Calculated properties

LuGaSe$_2$ in R$\bar{3}$m; r²SCAN+rVV10; CBM effective mass: 0.51 m₀
KGaP2S7 in C2, no. 5; r2SCAN; CBM effective mass: 2.40 m₀
Rb$_2$ReBr$_5$F in I4mm; r²SCAN+rVV10; CBM effective mass: 9.60 m₀
V$_2$O$_3$F in Cmcm; r²SCAN+U; CBM effective mass: 12.00 m₀
CsBrF$_2$ in Pnma; r2SCAN; CBM effective mass: 3.40 m₀
LiTlMgF$_6$ in P4$_2$nm; r2SCAN; CBM effective mass: 0.76 m₀
AgHgNiF$_6$ in C2/c; r²SCAN+U; CBM effective mass: 2.80 m₀
NaMoSi$_2$O$_6$ in C2/c; r²SCAN+U; CBM effective mass: 3.00 m₀
Ag$_2$Se$_2$O$_7$ in P2$_1$/c; r2SCAN; CBM effective mass: 0.43 m₀
Na$_2$ErYSe$_4$ in P2/m; r²SCAN+rVV10; CBM effective mass: 0.53 m₀
Ba$_3$U$_2$VO$_9$ in P$\bar{3}$m1; r²SCAN+U; CBM effective mass: 4.30 m₀
MgSnGeO$_5$ in C2/c; r2SCAN; CBM effective mass: 0.32 m₀
Tl3SmSb2Se6 in C2/m, no. 12; r²SCAN+rVV10; CBM effective mass: 0.21 m₀
SrAg2Br4 in C2/m; r²SCAN+rVV10; CBM effective mass: 0.36 m₀
CsKSeS in P3m1; r²SCAN+rVV10; CBM effective mass: 0.45 m₀
Cs$_2$NaTiOF$_5$ in I4mm; r2SCAN; CBM effective mass: 30.00 m₀
Tl$_2$CeBiS$_4$ in P2/m; r²SCAN+rVV10; CBM effective mass: 0.35 m₀
Ca6AsP2I3 in C2/m; r²SCAN+rVV10; CBM effective mass: 0.46 m₀
Tl$_3$LaSm$_2$S$_6$ in C2/m; r²SCAN+rVV10; CBM effective mass: 1.10 m₀
Cs$_3$CaGe$_2$Br$_9$ in P$\bar{3}$m1; r²SCAN+rVV10; CBM effective mass: 0.46 m₀
FrK3H4 in I4/mmm; r²SCAN+rVV10; CBM effective mass: 0.53 m₀
EuCoO3 in Pnma; r²SCAN+U; CBM effective mass: 6.30 m₀
Pr$_2$Te$_4$O$_{11}$ in C2/c; r2SCAN; CBM effective mass: 2.00 m₀
Rb4SeS in R-3m; r²SCAN+rVV10; CBM effective mass: 0.35 m₀